- AsSe₂S₃F (P1): PET-MAD-S 1.6+D3(BJ) (machine-learned potential) wavenumber of the lowest-lying optical phonon at the Brillouin zone centre (negative if imaginary) 23.74 1/cm